Computed values

[r2SCAN] 3C-SiC (F-43m) at a substitutional B doping level of 7.6×10²⁰/cm³ (1.56% of C sites), non-SOC calculation, ordered array of neutral impurities, host at its undoped r2SCAN lattice constants (remark: not checked against measurements; its carriers are neither clearly free nor bound; the valence band edge is ill-defined): computed mean energy of the minority-spin in-gap impurity band above the valence band maximum = 0.19 eV, computed lower edge of the minority-spin impurity band in the gap relative to the VBM = 0.00 eV, computed top of the spin-down (minority) in-gap impurity band, referenced to the valence band top = 0.32 eV, minority-spin in-gap impurity band filling = 55 %, proportion of the impurity-induced minority-spin gap states residing on boron = 17 %, proportion of the impurity-induced minority-spin gap states on the boron atom's nearest neighbours = 17 %